Calculated properties

Formula; Symmetry; System; Method; Remark; Result
GaInZnO4; #160; substitutional As on the O site, ordered configuration, O site (1 Ga, 3 Zn neighbors), charge state q = 0, 1 unpaired e⁻, n_def = 1 × 10²⁰ cm⁻³, isotropic average; HSE06 (partly with r2SCAN force constants) + T-matrix and Boltzmann transport; "the same calculation in r2SCAN missed its lab check; leaves out scattering by the defect's spin or reorientation; the real, disordered material conducts heat much less well"; "lattice thermal conductivity at 300 K (with only the defect's mass change) 22.9 W/(m K); lattice thermal conductivity at 300 K (with only the defect's force-constant change) 14.5 W/(m K)"
cubic Sc2O3; -; complex of an O vacancy and substitutional F on the O site, in the energetically most favorable arrangement on its migration route; HSE06; "the pair may not be bound; a rival form or path lies close; not checked against measurements"; "lowest principal value of the elastic dipole (positive if it expands the crystal) (charge +3, Fermi level at the valence band top) 2.6 eV; middle principal value of the elastic dipole (positive if it expands the crystal) (charge +3, Fermi level at the valence band top) 6.4 eV; highest principal value of the elastic dipole (positive if it expands the crystal) (charge +3, Fermi level at the valence band top) 8.7 eV"
thermal ALD of Mo on Mo(111) from Mo((CH3)3CN)2(N(CH3)2)2, then SiH4; -; doses: 10 Pa for 2 s then 100 Pa for 10 s, with 5 s purges; a mean-field microkinetic model on r2SCAN+rVV10//rev-vdW-DF2 (worse than guessing on published processes); "this model missed its lab check; the model has no sink for the precursor's carbon, so any that stays limits growth; no growth of Mo, with solid MoSi2 favoured; that may be false, as this functional puts deposition too far uphill"; "net Mo growth per cycle (300 °C) 0.00 atoms/nm²; net Mo growth per cycle (400 °C) 0.00 atoms/nm²"
gaseous ZrCpF; -; name: (cyclopentadienyl)fluorozirconium; binary-encounter-Bethe (BEB) theory on G0W0 levels//ωB97X-D3(BJ); not checked against measurements; "peak total electron-impact ionization cross section 18.6 Å²; electron energy at the peak of the ionization cross section 72 eV"
a bilayer of WSSe (S-W-Se from the bottom) on WSSe (Se-W-S from the bottom) in AbA BcB stacking; -; under a vertical pressure of 8 GPa, sites lettered from the bottom, anions in capitals; optB86b-vdW; not checked against measurements; theoretical band gap 0.63 eV
gaseous AlH2(NMe2); -; name: (dimethylamido)dihydridoaluminium; binary-encounter-Bethe (BEB) theory on G0W0 levels//ωB97X-D3(BJ); this method missed its lab check; peak total electron-impact ionization cross section 12.5 Å²
m-HfO2; -; complex of substitutional Ta on the Hf site and substitutional Ba on the Hf site, lowest formation energy configuration for each q; HSE06; "the spin is unsure; the pair may not be bound; not checked against measurements"; "relaxation volume (charge -3, Fermi level at the valence band top) 21.5 Å³; relaxation volume (charge -3, Fermi level at the conduction band bottom) 21.3 Å³"
RuSi; #221; vacancy-mediated Mn diffusion, substitutional on the Si site, paired with V_Si; r2SCAN; -; "Bader charge of Mn (in the lowest state) 0.83 e; magnetic moment of Mn (in the lowest state) 3.59 μB; relaxation volume (in the lowest state) -4.5 Å³; shortest Mn-Ru distance (in the lowest state) 2.56 Å; shortest Mn-Si distance (in the lowest state) 2.86 Å"
α-cristobalite SiO2(101) surface with 4.9 single silanol groups per nm²; -; "band of the Si-O stretch of OH bonded to Si (the higher in wavenumber of 2 such; one mode per cell) at the reacting site after the step O-H* + HfCp(NMe2)3 → O-Hf(C5H5)(NMe2)2* + HNMe2, 1.6 nm² supercell"; PBEsol; "such values missed their lab check in r2SCAN+rVV10; the product may have lower forms"; harmonic wavenumber 981 cm-1
4H-SiC; #186; complex of substitutional F on the C site and substitutional Be on the Si site, 4H crystal, complex on hexagonal (h) silicon and cubic (k) carbon sites, Q = 0, electron spin 1/2, roughly C1 geometry; HSE06; this charge is never the stable one; "net spin on all the Be atoms 0.02 electrons; net spin on all the C atoms 0.20 electrons; net spin on all the F atoms 0.11 electrons; net spin on all the Si atoms 0.67 electrons"
gaseous MoF2Cl4; -; name: tetrachlorodifluoromolybdenum; G0W0@ωB97X-D3(BJ)//ωB97X-D3(BJ); not checked against measurements; "binding energy of occupied level 13 (counted from the highest, with levels of like energy grouped) 25.3 eV; binding energy of occupied level 14 (counted from the highest, with levels of like energy grouped) 25.9 eV; binding energy of occupied level 15 (counted from the highest, with levels of like energy grouped) 36.1 eV; binding energy of occupied level 16 (counted from the highest, with levels of like energy grouped) 37.0 eV"
VAl3; #139; chemical (antisite) disorder, D0_22 structure, long-range order parameter S = 0.75 (S = 1 fully ordered, S = 0 random), ferromagnetic initial moments, static lattice, direction-averaged; PBEsol + Kubo-Greenwood; "not checked against measurements; unreliable and perhaps mostly an artifact, as the method gives even the perfect crystal a sizable resistivity; the host has few or slow carriers, so it may be off severalfold"; "residual resistivity of one spin channel alone (spin parallel to the starting moments) 500 μΩ cm; residual resistivity of one spin channel alone (spin antiparallel to the starting moments) 500 μΩ cm"
O vacancy near the SiO2/Si0.75Ge0.25(110) interface, with Si0.75Ge0.25 strained to Si; -; in a-SiO2, 3.4 Å from interface 2, site bonded to 2 Si, EF at the Si0.75Ge0.25 VBM, referenced to molecular O2; HSE06; "one site in one model; its rebonding leaves an atom further out short of a bond; not checked against measurements"; formation energy (charge +2) 5.98 eV
amorphous indium-zinc oxide (1:1 In:Zn); -; "Zn atom (bonded to 4 O; 3.41 Å from the defect) at interstitial H (charge -1; as H on metal; nearest metals Zn at 1.6 Å, In at 2.0 Å, In at 2.7 Å, Zn at 2.7 Å and Zn at 2.8 Å)"; r2SCAN; "not checked against measurements; a learned potential made the glass; usually not the lowest form at this charge; includes a lasting rearrangement of the glass; without the cell's charged background, about 0.2 eV higher per unit of positive charge; with the core hole its sign may differ"; "initial-state Zn 1s binding-energy shift (relative to its element's mean in the defect-free film) -0.11 eV; initial-state Zn 1s binding-energy shift (relative to the same atom without the defect) 0.04 eV"
fourth transition state in the aqueous cleavage of the Si-N bond of Si(SiH3)2(NH2)-NHSiH3 (a cluster model of silicon-rich nitride) by OH⁻; -; "3 further explicit waters, etchant at 1 mol/L, associative path; at this point: H transfer"; B3LYP-D4/C-PCM; -; "Si-N distance (bond to the leaving group) 1.934 Å; magnitude of the imaginary frequency 952 cm-1"
the gas-phase ligand exchange NbH3Cp2 + AlH3 → NbH4Cp + AlH2Cp; -; -; ωB97M-V//ωB97X-D3(BJ); not checked against measurements; transition-state enthalpy at 298 K (relative to the separated reactants, singlet path, step 1 of 2) 76.0 kJ/mol
zinc-blende GaAs; #216; substitutional P on the Ga site, charge state +1, 1 unpaired electron; r2SCAN + T-matrix; "not checked against measurements; the defect's scattering is probably a little low; a charged defect's resonance can depend on the cell's size; leaves out scattering by the defect's spin or reorientation"; lowest resonant phonon-scattering frequency (sharp or broad, from the scattering phase shifts) 1.5 THz
bare monoclinic ZrO2(-111); -; ordered monolayer of the carboxylic acid C12H24O2 (R-COOH → RCOO* + H*, R = undecyl, H* on a surface anion), 2.25 molecules per nm², 1 per cell; BEEF-vdW on rev-vdW-DF2 geometries; not checked against measurements; reaction energy per molecule (from the uncoated surface and the gas, negative if favourable) -2.65 eV
amorphous GeS2 network; -; one Xe atom, at one cell's bottleneck, in a ring of 12 Ge and 12 S atoms, centred 2.73 Å from the nearest atom of the undisturbed glass, closest contact Xe to S 3.35 Å; transition-state theory on r2SCAN+rVV10; "not checked against measurements; a learned potential made the glass; the top is approximate, as no saddle converged; uncertain by an order of magnitude or more; a real film may be far more permeable"; "log10 of the permeability in mol/(m s Pa) (that cell's, dilute gas, 25 °C) -22.9; log10 of the permeability in mol/(m s Pa) (that cell's, dilute gas, 200 °C) -19.6; log10 of the permeability in mol/(m s Pa) (that cell's, dilute gas, 400 °C) -17.8"
Zr_Al in Al3Ti(110) (Al-terminated, top-plane site); -; -; rev-vdW-DF2; this method missed its lab check on pure metals; "substitution energy (Zr taken from solid Zr, Al returned to solid Al) 1.09 eV; segregation energy (from the like site 5.4 Å deep, negative if this site is favored) -0.11 eV"
wet-etch step in which aqueous F⁻ together with NH4⁺ breaks the Si-Ge bond of SiH3-GeH3 (cluster model for SiGe); -; 3 extra explicit H2O, [preassociated etchant] = 1 M, associative mechanism; B3LYP-D4/C-PCM; "this method missed its lab check; ωB97M-V's barriers for Ge and SiGe are far above those from measured etch rates"; Gibbs energy rise at 25 °C (between the two points that set ωB97M-V's barrier) 93.1 kJ/mol
Y,Ta-codoped polar orthorhombic Hf0.5Zr0.5O2 (Pca2₁) with 6.25% Y and 6.25% Ta on the cation sites; -; (001) film with εxx = εyy = +2% in the film plane, one Hf14Zr14Y2Ta2O64 SQS supercell, all polar units switched together via the tetragonal phase; r2SCAN+rVV10; "not checked against measurements; the tetragonal structure is no minimum here, so the path may pass by others"; "energy of the reversed state relative to the start, with the dopants left in place -4.4 meV per formula unit; spontaneous polarization (half the charge switched along c) 44.7 μC/cm²"
the reaction SiH3Cl* → SiH2Cl* + H* on Si-terminated IrSi(011) (axes b < a < c) precovered with 7.6 Si per nm²; -; 1.57 nm² cell; RPBE//rev-vdW-DF2; -; "reverse activation barrier from the separately adsorbed products 1.33 eV; energy of the transition state relative to the gas-phase reactant 0.53 eV; energy of the transition state less that on the clean surface, both relative to the gas 0.24 eV"
wurtzite ZnO in which Na replaces 8.33% of the cations and 4.17% of the O sites are left vacant for charge compensation; -; zero pressure, one Zn44Na4O46 SQS; r2SCAN+rVV10; -; "effective coordination number of Zn 3.9; mean bond length of Zn 1.960 Å; effective coordination number of Na 3.4; mean bond length of Na 2.195 Å; effective coordination number of O 3.9; mean bond length of O 1.967 Å"
monolayer GaSe-type AlS on a polar monolayer of CuInP2S6; -; √3×√3 on 1×1 cells, rotated by 30°, the polar layer strained to fit, the polar layer's dipole away from GaSe-type AlS, which lies on its side without the Cu; optB86b-vdW; "not checked against measurements; this method probably binds layers somewhat too strongly"; interlayer binding energy 19.57 meV/Å²
amorphous indium-gallium oxide (1:5 In:Ga); -; "In atom (neighbours O at 2.16, 2.17, 2.22 and 2.23 Å; nearest metal Ga at 3.14 Å; 4.79 Å from the defect) with the most spin in its sphere at an O vacancy holding one H (charge 0; as H on metal; the missing O was bonded to 1 In and 2 Ga; nearest metals Ga at 1.9 Å, In at 2.2 Å, Ga at 2.3 Å, Ga at 3.1 Å and Ga at 3.5 Å)"; HSE06 on r2SCAN geometries; "not checked against measurements; a learned potential made the glass; this method's Ga and In couplings were 30 to 70% too small in two measured radicals; the isotropic part lacks core polarization; this form is never the stable one in HSE06"; "isotropic ¹¹⁵In hyperfine coupling 3884 MHz; principal ¹¹⁵In hyperfine value (smallest in size) 3803 MHz; principal ¹¹⁵In hyperfine value (middle in size) 3804 MHz; principal ¹¹⁵In hyperfine value (largest in size) 4044 MHz"
clean (001)-oriented slab of monoclinic WO3; -; "etch step *W + *OH + HCl(g) → *W-Cl + H2O(g) (HCl turning OH into H2O; once the site has reacted with 1 HCl), surface unit cell of 1.08 nm²"; HSE06-D3(BJ)//r2SCAN+rVV10; "not checked against measurements; a better way to the gas may need less; no saddle was found; the barrier from the intact adsorbed state is unknown"; overall barrier (largest rise from any state to a later one, desorption included) 2.11 eV
hydroxylated wurtzite ZnO(10-10), with 3.0 terminal OH, 3.0 bridging OH and 3.0 H2O per nm²; -; "Ga atom (in C2H6Ga; bonded to 2 C, and to 2 O of the surface) of the adsorbed product of the step O-H* + GaMe3 → O-GaMe2* + CH4, coverage 0.75 per nm²"; r2SCAN+rVV10; the product may have lower forms; "shortest bond length Ga-C 1.95 Å; longest bond length Ga-C 1.96 Å; shortest bond length Ga-O (to the surface) 1.91 Å; longest bond length Ga-O (to the surface) 2.02 Å; height above the adsorbate-free surface's top heavy atom 1.3 Å"
TiO2(001) (anatase, hydroxylated, terminal OH at 4.7 nm⁻²); -; "Ti atom (in F2HOTi; bonded to 2 F and O, and to 2 O of the surface) of the adsorbed product of the step O-TiF3* + H2O → O-TiF2(OH)* + HF (earlier: TiF4 binds at O-H and loses F as HF), 0.78 nm⁻² coverage"; PBEsol ΔSCF on r2SCAN+rVV10 geometries; "not checked against measurements; the real surface's full reconstruction is left out; the product may have lower forms; less sure, as electrons probably drifted into a level that the hole pulls down; less sure for a transition metal in a compound"; core-level Ti 2p3/2 binding-energy shift (relative to Ti bonded to 4 F in gaseous TiF4) -3.54 eV
amorphous gallium-zinc oxide (1:5 Ga:Zn); -; "12 O atoms (those within 4 Å of the defect) at an O vacancy holding one H (charge +1; as H on metal; the missing O was bonded to 1 Ga and 2 Zn; nearest metals Ga at 1.7 Å, Zn at 1.9 Å, Zn at 2.1 Å, Ga at 3.2 Å and Zn at 3.2 Å)"; r2SCAN; "not checked against measurements; a learned potential made the glass; without the cell's charged background, about 0.2 eV higher per unit of positive charge"; mean initial-state O 1s binding-energy shift (relative to the same atoms without the defect) 0.15 eV
As monovacancy near the interface of Al2O3-capped, In-terminated InAs(001); -; depth 2.0 Å into InAs from interface 1 (top cation-terminated InAs(001)/Al2O3 interface), bonded to 4 In; HSE06; "one site in one model; the defect moves or rebonds away from this site; this method missed its lab check"; isotropic In-115 hyperfine coupling of the atom with the most spin (charge state +2) 847.1 MHz
reaction CH3* → CH2* + H* on Si-terminated Mo3Si(110) precovered with 7.4 CH3 per nm²; -; 1.35 nm² surface supercell; harmonic transition-state theory on RPBE//rev-vdW-DF2; "the layer rearranges into a lower form than its reference; the layer has a lower arrangement that the search missed; the barrier may be too high, as the path starts above the reactants' lowest state"; log10 of the backward rate constant in s⁻¹ (300 °C, per site at unit coverages) 6.5